crystal & symmetry & case & theory & WF [eV] \\
\hline
Sn$_{2}$Pd$_{2}$Sc(001) slab & Pmmn & top layer half a layer of Sn, then Pd & r²SCAN & 4.5 \\